Calculated properties

Task: estimate the HSE06, on the structure from r2SCAN, of the electrons alone, at long wavelengths result for ZrSiO4 [I41/amd].
Answer: birefringence at the HSE06 level 0.054 and n$_{HSE06}$ 1.920
Experiment gives it a size of the birefringence of 0.055 (zircon, at 589 nm) and a refractive index of 1.92 (zircon, at 589 nm, 298 K).

Q: What does HSE06, on the structure from r2SCAN, of the electrons alone, at long wavelengths give for palmierite-type Sr$_{3}$(PO$_{4}$)$_{2}$?
A: The birefringence at the HSE06 level is 0.011 and the n$_{HSE06}$ is 1.697.

Q: What does HSE06, on the structure from r2SCAN, of the electrons alone, at long wavelengths give for MgGeO3 [Pbca]?
A: The birefringence at the HSE06 level is 0.016 and the n$_{HSE06}$ is 1.730.
In the lab, MgGeO3 (phase not stated) shows a refractive index of 1.759 (at 589 nm, greatest principal value).

Q: What does HSE06, on the structure from r2SCAN+rVV10, of the electrons alone, at long wavelengths give for tetragonal Cd$_{2}$TeSe [P$\bar{4}$m2, no. 115]?
A: The birefringence at the HSE06 level is 0.003 and the n$_{HSE06}$ is 2.575.

Q: What does HSE06, on the structure from r2SCAN, of the electrons alone, at long wavelengths give for triclinic calcium hafnium nitride (Ca$_{4}$HfN$_{4}$) [P$\bar{1}$, no. 2]?
A: The birefringence at the HSE06 level is 0.040 and the n$_{HSE06}$ is 2.244.

Q: What does HSE06, on the structure from r2SCAN, of the electrons alone, at long wavelengths give for orthorhombic SnAs$_{4}$O$_{12}$ [Pbcn, no. 60]?
A: The birefringence at the HSE06 level is 0.081 and the n$_{HSE06}$ is 1.732.

Q: What does HSE06, on the structure from r2SCAN, of the electrons alone, at long wavelengths give for orthorhombic barium zinc oxide (BaZn$_{2}$O$_{3}$) [Immm, no. 71]?
A: The birefringence at the HSE06 level is 0.004 and the n$_{HSE06}$ is 2.019.

Q: What does HSE06, on the structure from r2SCAN, of the electrons alone, at long wavelengths give for Ca2Hf7O16 [R-3]?
A: The birefringence at the HSE06 level is 0.017 and the n$_{HSE06}$ is 1.996.

Q: What does HSE06, on the structure from r2SCAN+rVV10, of the electrons alone, at long wavelengths give for BiCuP2Se6 [R-3]?
A: The birefringence at the HSE06 level is 0.711 and the n$_{HSE06}$ is 2.925.

Task: estimate the HSE06, on the structure from r2SCAN, of the electrons alone, at long wavelengths result for NaY2F7 [R-3m].
Answer: birefringence at the HSE06 level 0.004 and n$_{HSE06}$ 1.455

Q: What does HSE06, on the structure from r2SCAN, of the electrons alone, at long wavelengths give for orthorhombic zinc vanadium oxide (Zn$_{3}$V$_{2}$O$_{8}$) [Cmce, no. 64]?
A: The birefringence at the HSE06 level is 0.026 and the n$_{HSE06}$ is 2.055.

Task: estimate the HSE06, on the structure from r2SCAN, of the electrons alone, at long wavelengths result for tetragonal radium copper scandium oxide (Ra$_{2}$CuScO$_{4}$) [P4/mmm, no. 123].
Answer: birefringence at the HSE06 level 0.003 and n$_{HSE06}$ 2.043

Task: estimate the HSE06, on the structure from r2SCAN, of the electrons alone, at long wavelengths result for zircon-type GdVO$_{4}$.
Answer: birefringence at the HSE06 level 0.183 and n$_{HSE06}$ 1.957

Task: estimate the HSE06, on the structure from r2SCAN, of the electrons alone, at long wavelengths result for perovskite HoScO$_{3}$.
Answer: birefringence at the HSE06 level 0.049 and n$_{HSE06}$ 2.020

Task: estimate the HSE06, on the structure from r2SCAN+rVV10, of the electrons alone, at long wavelengths result for orthorhombic potassium palladium sulfide (K$_{2}$PdS$_{2}$) [Immm, no. 71].
Answer: birefringence at the HSE06 level 0.876 and n$_{HSE06}$ 2.228

Task: estimate the HSE06, on the structure from r2SCAN, of the electrons alone, at long wavelengths result for BaHf(PO4)2 [C2/m].
Answer: birefringence at the HSE06 level 0.019 and n$_{HSE06}$ 1.651